Simulation summary

Compound  System  Functional  Remark  C 1s BE shift referenced to the carbon-on-silicon defect with charge 0 [eV]
β-Si3N4  C–Hf defect pair (C_Si–Hf_Si), charge -2, atom: C with 2 N at 1.31 to 1.38 Å and 1 Si at 2.03 Å, part of the defect  PBEsol ΔSCF on r2SCAN geometries  such values missed their lab check; less sure, as charge may have moved towards the hole  -4.58